Compound; Symmetry; Functional; ΔHf [eV/atom]
CuGePd2; Pmmn, No. 59; r2SCAN meta-GGA; -0.30